First-principles data

- cyclo[C(CH2O)CHCHCHCH] adsorbed on Ir(100): rev-vdW-DF2 shortest adsorbate-to-substrate O–Ir bond distance 2.10 Å, shortest adsorbate-to-substrate C–Ir bond distance 2.14 Å, O-C bond length of the adsorbed species 1.44 Å, d_max(C-C) within the adsorbate 1.52 Å